DFT-LDA predicts that CePd2In (Fm-3m, no. 225) has a net spin moment of 0.09 μ_B/atom.